First-principles data

Q: What does r2SCAN+rVV10 give for Nb3Sn(110) on top of BP(110)?
A: The shortest distance across is 2.24 Å and the interface dipole is -1.10 eV.

Task: estimate the DFT-r2SCAN result for ZnTe(110) with a NbSi2 overlayer.
Answer: interface energy 1.82 J/m²

Q: What does r2SCAN+rVV10 with HSE06 band edges give for the Pb-terminated PbTiO3(100)/Sb(0001) interface?
A: The electron barrier is 2.17 eV.

Task: estimate the r2SCAN+rVV10 result for CdZnTe2(100) [zincblende (110)] on top of Si(110).
Answer: work of separation 1.32 J/m², shortest distance across 2.32 Å and interface dipole -0.63 eV

Task: estimate the r2SCAN+rVV10 result for Mo3B2(201) on top of AgAlS2(101).
Answer: shortest distance across 2.30 Å and interface dipole -0.02 eV

Q: What does DFT-r2SCAN give for AlSb(001) with a PdBi2 overlayer?
A: The interface energy is 0.52 J/m².

Q: What does r2SCAN+rVV10 with HSE06 band edges give for Si(100) grown on SiO2(101) [P43212]?
A: The valence offset (film less substrate) is 4.43 eV and the conduction offset (film less substrate) is -2.05 eV.
Experimentally, the interface of Si with SiO2 (amorphous) has a conduction band offset of 3.23 eV (SiO2's edge is the higher, film, thermally grown oxide on silicon). Experimentally, the interface of SiO2 with Si has a valence band offset of 4.7 eV (in size, (100) face, conventional thermal oxide, X-ray photoemission).

Task: estimate the r2SCAN+rVV10 result for MgAl2O4(100) on top of Rh(100) (remark: an idealized interface; this method failed its lab check).
Answer: inverse interface capacitance with frozen ions 0.5 m²/F and added equivalent oxide thickness with frozen ions 0.2 Å

Task: estimate the r2SCAN+rVV10 result for R-3 ZnSnF6(01-12) on Pbca ZnAs(001).
Answer: work of separation 0.47 J/m², shortest distance across 2.12 Å and interface dipole 1.30 eV

Q: What does r2SCAN+rVV10 give for NaI(110) on top of Ca2Sn(100)?
A: The work of separation is 0.54 J/m², the shortest distance across is 3.08 Å and the interface dipole is 0.44 eV.

Task: estimate the r2SCAN+rVV10 with HSE06 band edges result for CdZnTe2(100) [zincblende (110)] grown on SiC2N4(100).
Answer: valence offset (film less substrate) 1.53 eV and conduction offset (film less substrate) -2.50 eV

Task: estimate the r2SCAN+rVV10 result for Th(110) on top of BiSe2(100).
Answer: shortest distance across 2.81 Å and interface dipole -2.01 eV